Calculated properties

## ditantalum nitride in P-31m, Ga(i) defect
r2SCAN meta-GGA results
remark: not checked against measurements; it pushes an atom of N off its site
solution energy (against bulk Ga): 5.45 eV

## cobalt monosilicide in P2_13, P(i) defect, preferred site: substitutional P_Si with a Si_Co antisite and an off-lattice Co, nearest neighbours of P: 6 Co, 2 Si, P supplied by PH3, H2 as by-product
r2SCAN+rVV10 on rescaled r2SCAN geometries results
remark: not checked against measurements
solution energy (without zero-point energy): 5.80 eV
solution energy (with zero-point energy from r2SCAN): 5.64 eV

## tungsten disilicide in I4/mmm, K(Si) defect
optB86b-vdW on r2SCAN geometries results
remark: not checked against measurements; may not be converged with the cell's size
solution energy (against bulk K and bulk Si): 6.45 eV

## TiSi2 in Cmcm, Nb on Ti's site
optB86b-vdW on r2SCAN geometries results
remark: not checked against measurements
solution energy (against bulk Nb and bulk Ti): 0.44 eV

## Y dissolved interstitially in a-Si:H with 10% H, charge q = +1, E_F − E_VBM = E_g/2, mean of the per-cell minimum-energy sites
PBEsol on r2SCAN geometries results
remark: not checked against measurements; a learned potential made the glass; the glass settled further in some cells
solution energy (against bulk Y): -1.36 eV
solution energy (against a free Y atom): -5.97 eV

## niobium trialuminide in I4/mmm, Ga(Nb) defect
r2SCAN meta-GGA results
remark: not checked against measurements
solution energy (against bulk Ga and bulk Nb): 3.80 eV

## niobium mononitride in P-6m2, chlorine trapped by the niobium vacancy, Cl neighbouring 6 N and 8 Nb, vacancy creation included, Cl from HCl precursor giving off H2, Nb removed to its elemental phase
RPBE on rescaled r2SCAN geometries results
remark: not checked against measurements
solution energy (without zero-point energy): 7.49 eV
solution energy (with zero-point energy from r2SCAN): 7.49 eV

## Ru1 Ti1 in Pm-3m, Ga(Ru) defect, element-rich limits at μ_i = μ_i(pure element) or where a vacancy formation energy reaches zero, other compounds neglected
RPBE on r2SCAN geometries results
remark: not checked against measurements
solution energy (Ru-rich, Ga from bulk Ga): 1.00 eV
solution energy (Ti-rich, Ga from bulk Ga): -0.48 eV

## tantalum diboride in P6/mmm, C(i) defect, most stable site, C next to 2 B, host B displaced off the lattice sites, C taken from diamond
r2SCAN meta-GGA results
remark: not checked against measurements; the real crystal is probably full of vacancies, unlike this ideal one
solution energy (without zero-point energy): 5.63 eV

## V2AlC in P63/mmc, Fe on C's site
r2SCAN meta-GGA results
remark: not checked against measurements
solution energy (against bulk Fe and diamond): 5.20 eV

## an extra Ga atom in hydrogenated amorphous silicon carbonitride (SiCN:H) with 21% H, charge +3, Fermi level at mid-gap, mean over cells' lowest sites
r2SCAN+rVV10 on r2SCAN geometries results
remark: not checked against measurements; the glass is a bond-switching model; the guest binds to a flaw of the glass in some cells; the glass settled further in some cells
solution energy (against bulk Ga): 3.41 eV
solution energy (against a free Ga atom): 0.38 eV

## IrSi in Pnma, Li on Si's site, rich limits set by the pure elements or spontaneous vacancies, ignoring other compounds
r2SCAN meta-GGA results
remark: not checked against measurements
solution energy (Ir-rich, Li from bulk Li): 0.45 eV
solution energy (Si-rich, Li from bulk Li): 1.91 eV

## RuAl in Pm-3m, Zr on Al's site, rich limits set by the pure elements or spontaneous vacancies, ignoring other compounds
r2SCAN meta-GGA results
remark: not checked against measurements
solution energy (Ru-rich, Zr from bulk Zr): -1.43 eV
solution energy (Al-rich, Zr from bulk Zr): -0.01 eV

## VN in P-6m2, interstitial Cl, most stable site, Cl takes a site of N and pushes that atom out, Cl next to 6 V and 9 N, host N displaced off the lattice sites, Cl taken from HCl with release of H2
r2SCAN+rVV10 on rescaled r2SCAN geometries results
remark: not checked against measurements; the lowest interstitial has a host atom off its site, which may take a high barrier to reach; in the undisturbed crystal it would dissolve less, bind to vacancies much more strongly and perhaps move faster; the small cell strains the interstitial, raising its energy
solution energy (without zero-point energy): 9.53 eV
solution energy (with zero-point energy from r2SCAN): 9.56 eV

## rhodium interstitial in amorphous Ge2As3Se5, charge q = +2, E_F − E_VBM = E_g/2, mean of the per-cell minimum-energy sites
r2SCAN meta-GGA results
remark: not checked against measurements; a learned potential made the glass; the guest binds to a flaw of the glass in some cells; charge or spin leaves the guest in some cells; an electronic state is unsure; the glass settled further in some cells
solution energy (against bulk Rh): 0.72 eV
solution energy (against a free Rh atom): -4.68 eV

## hafnium diboride in P6/mmm, vanadium replacing Hf
r2SCAN meta-GGA results
remark: not checked against measurements; may not be converged with the cell's size
solution energy (against bulk V and bulk Hf): 1.69 eV